monoclinic Bi4NO4Cl (C2/m) / DFT (PBEsol) / average Cl-site bond length (8 nearest neighbors) 3.137 angstrom